DFT results

Compound & Symmetry & System & Functional & Result \\
\hline
Mo$_{2}$WNb & No. 71 & (100)-oriented surface, 9.5 Å film & vdW-DF3-opt2 & WF 4.32 eV \\
ordered Ga$_{0.375}$Al$_{0.625}$As & No. 25 & mercury at the gallium position (site 1 of 2), 1 in 6 & MS-PBEl & calculated widest gap in the density of states around E$_{F}$ 1.171 eV; calculated HOMO-LUMO gap 0.000 eV \\
SnCdPb$_{2}$Se$_{4}$ & No. 160 & (11-20)-oriented surface, 6.3 Å film & LDA & EA 4.73 eV \\
ZrS2I2 & - & sheet & HISS & VBM depth below vacuum 7.09 eV \\